RbCd2BO3Cl2 (R32); hybrid DFT (HSE06); computed band-gap energy: 4.12 eV
B3 beryllium telluride, +2.25% shear strain between [110] and [001]; DFT (r2SCAN); energy relative to the unstrained structure: 1.869 meV per atom; shear stress: 1.175 GPa